Simulation summary

compound; space group; case; method; remark; result
NiSi (nickel silicide); Pnma, orthorhombic; Pt_Ni + H_i defect complex, MnP prototype, 96-site supercell, pair distance 2.18 Å, 1 common host neighbour, H coordinated by 2 Ni and 2 Si; DFT-r2SCAN; -; shortest H-Ni distance 1.70 Å
Pmc21 MgZnO₂ doped with 1.3×10^21 cm^-3 Nb on Zn sites (6.25% substitution); -; chemically ordered alloy, periodic neutral impurities, r2SCAN lattice of the undoped host, spin-orbit coupling neglected; DFT-r2SCAN; not checked against measurements; Fermi level above the conduction band edge (undoped host with as many electrons in jellium) 1.101 eV
monoclinic ZrO₂; -; silicon-silicon pair (Si_Zr–Si_Zr), charge +1, spin 1/2, about C1 symmetry, nucleus: O with 1 O at 2.13 Å and 3 Zr at 2.16 to 2.21 Å, with the most spin; DD-PBE0 on HSE06 geometries; -; "isotropic ¹⁷O hyperfine coupling a -73.8 MHz; axial ¹⁷O hyperfine coupling b (A∥ = a + 2b) -93.9 MHz; quadrupole coupling eQVzz/h of ¹⁷O -8.47 MHz; net spin on the atom (in its Voronoi cell) 0.585 electrons"
vapor-phase oxidative addition (OA) step IrCl₃ + H₂O → IrH(OH)Cl₃; -; -; ωB97X-D3(BJ); -; "Hirshfeld charge on the Ir in the first reactant 0.28 e; O-H distance (reacting bond in the second reactant) 0.96 Å; O-H Mayer bond order (reacting bond in the second reactant) 1.00; Hirshfeld charge on the O in the second reactant -0.33 e"
gallium zinc oxide (amorphous, 1 Ga per 2 Zn); -; "Zn atom (bonded to 4 O; 3.69 Å from the defect) at an O vacancy (charge +2; the missing O was bonded to 1 Ga and 3 Zn; nearest metals Zn at 2.5 Å, Zn at 2.7 Å, Zn at 2.8 Å, Zn at 2.9 Å and Ga at 3.0 Å)"; DFT-r2SCAN; "not checked against measurements; a learned potential made the glass; includes a lasting rearrangement of the glass; without the cell's charged background, about 0.2 eV higher per unit of positive charge; with the core hole its sign may differ"; "initial-state Zn 1s binding-energy shift (relative to its element's mean in the defect-free film) -0.07 eV; initial-state Zn 1s binding-energy shift (relative to the same atom without the defect) -0.20 eV"
amorphous InGaZnO4; -; "Zn atom (neighbours O at 1.92, 1.98 and 2.14 Å; H at 1.64 Å; nearest metal Zn at 2.72 Å; 1.64 Å from the defect) at an O vacancy with one H 4.2 Å away (charge -1; as H on metal; the missing O was bonded to 2 In, 1 Ga and 1 Zn; the metals nearest to the vacant site are In at 1.6 Å, In at 2.0 Å, Zn at 2.2 Å, Ga at 3.3 Å and Ga at 3.4 Å)"; r2SCAN ΔSCF; "not checked against measurements; a learned potential made the glass; metals trap two of the electrons, and in HSE06 such forms are almost never as stable as charge +1; without the cell's charged background, about 0.2 eV higher per unit of positive charge"; core-level Zn 2p binding-energy shift (relative to its element's mean in the defect-free film) 0.11 eV
amorphous indium gallium zinc oxide with an atomic ratio of In:Ga:Zn = 4:1:1; -; "Zn atom (bonded to 3 O; to 4 O without the defect; 2.52 Å from the defect) at an O vacancy holding one H (charge +1; as H on metal; the missing O was bonded to 3 In and 1 Zn; nearest metals In at 2.2 Å, In at 2.3 Å, Zn at 2.5 Å, In at 2.6 Å and Ga at 3.3 Å)"; LAK on r2SCAN geometries; "such values missed their lab check; a learned potential made the glass"; quadrupole coupling C_Q of ⁶⁷Zn 55.5 MHz
(2×1) Si(001) with H termination everywhere else; -; loss peak (mostly the Ge-H stretch of GeH bonded to three Si) in the infrared difference spectrum (after less before, reacting groups only, field normal to the surface, 20 cm-1 line width) of the step Br* + H* → HBr(g) (at neighbouring atoms of two dimers in one row (Ge-Br and Ge-H)), 2.4 nm² surface cell; r2SCAN+rVV10; "not checked against measurements; the product may have lower forms"; infrared intensity lost (per cell, as that of one line of the same height) 18 km/mol
t-HfO₂; -; vanadium dopant on a hafnium site; DFT-HSE06; this charge state isn't settled; "distance from the V atom to its nearest neighbour, O (charge +1) 1.73 Å; displacement of the V atom from the lattice site (charge +1) 0.00 Å; distance from the V atom to its nearest neighbour, O (charge 0) 1.82 Å; displacement of the V atom from the lattice site (charge 0) 0.04 Å; distance from the V atom to its nearest neighbour, O (charge -1) 1.98 Å; displacement of the V atom from the lattice site (charge -1) 0.02 Å"
Ru(0001), with a quarter layer of O in hcp hollows (2×2); -; "C atom (bonded to H and 2 C; one of 4 alike) of intact adsorbed NiCp2, coverage 0.99 per nm²"; r2SCAN+rVV10; partly dissociated, with a bond stretched by over 18%; "bond length C-H 1.08 Å; shortest bond length C-C 1.38 Å; longest bond length C-C 1.42 Å; height above the adsorbate-free surface's top heavy atom 2.2 Å"
indium gallium oxide (amorphous, 1 In per 2 Ga); -; "O atom (bonded to 2 In and 1 Ga; to 1 In and 2 Ga without the defect; 3.01 Å from the defect) at an O vacancy (charge 0; the missing O was bonded to 3 Ga; nearest metals Ga at 1.4 Å, Ga at 1.6 Å, Ga at 2.3 Å, In at 3.2 Å and In at 3.7 Å)"; DFT-r2SCAN; "such values missed their lab check; a learned potential made the glass; includes a lasting rearrangement of the glass"; "quadrupole coupling C_Q of ¹⁷O 2.77 MHz; field-gradient asymmetry η 0.72"
the aqueous oxidation of the Si-Si bond of SiF2-Si on an edge of a ten-atom cage cut from silicon and capped with H, as on a (100) face (a cluster model of silicon) by ClO⁻; -; 3 further explicit waters, etchant at 1 mol/L, an alternative to the lowest path found, multistep oxidation; PBE0-D3(BJ)/SMD//B3LYP-D4; "this method missed its lab check; rough, as a constrained structure stands in for a saddle; only the oxidant's O transfer was searched, and its Cl transfer may be much faster"; Gibbs energy barrier at 25 °C (largest rise from the reactants or any minimum reached first) 44.2 kJ/mol